crystal; symmetry; case; method; result; observed
L12 FePd3; No. 221; +1.5% biaxial strain parallel to (110); PBEsol; "DOS within ~0.2 eV of EF 0.916 states/eV per atom; Fermi velocity averaged over the Fermi surface 2.931 10⁵ m/s; spin polarisation near the Fermi level -48.75 %; maximum local spin moment 3.345 μB; E(ε) − E(0) 6.773 meV/atom; mean in-plane stress σ∥ (positive = tensile) 5.069 GPa"; unstrained FePd3 (Cu3Au type, Pm-3m): ordered moment 2.73 μB (for Fe, 300 K, neutron diffraction and magnetization)
Co2HfSi2; No. 139; -; PBEsol; "DOS within ~0.2 eV of EF 0.503 states/eV per atom; free-carrier plasma energy averaged over all directions 4.497 eV; ωp (basal plane) 3.745 eV; bare c-axis plasma frequency ωp,c 5.711 eV; bulk resistivity × MFP, directional mean 12.12 10⁻¹⁶ Ω m²; resistivity–mean free path product in the basal plane 16.14 10⁻¹⁶ Ω m²"; -
Ba2Ir2CuRhB4; C222; -; PBEsol; "DOS within ~0.2 eV of EF 0.454 states/eV per atom; Hill-averaged shear modulus GH 51.55 GPa; Young's modulus E in the Hill approximation 130.2 GPa; isotropic Poisson ratio (VRH) 0.263; polycrystalline longitudinal sound velocity 4.314 km s⁻¹; S-wave velocity of the polycrystalline material 2.447 km s⁻¹"; -
NbRuNiAl; No. 119; at 6 GPa; LDA; "DOS within ~0.2 eV of EF 0.652 states/eV per atom; Fermi velocity averaged over the Fermi surface 2.428 10⁵ m/s"; -